Calculated properties

a 6-atom Co cluster on bare wurtzite ZnO(10-10), unreacted with the surface | GGA-PBEsol (remark: the same calculation in r2SCAN+rVV10 missed its lab check; a larger cell may hold a lower, longer shape; rests on an intact structure that is metastable against reacting with the surface; the flat form isn't level) | energy change on going from the flat-lying to the heaped or upright form: -0.05 eV
Zn_6 cluster on α-Al$_2$O$_3$(0001) hydroxylated with 15.3 bridging OH per nm², unreacted on the surface | GGA-PBEsol (remark: the same calculation in r2SCAN+rVV10 missed its lab check; the flat form isn't level) | energy change on going from the flat-lying to the heaped or upright form: -0.30 eV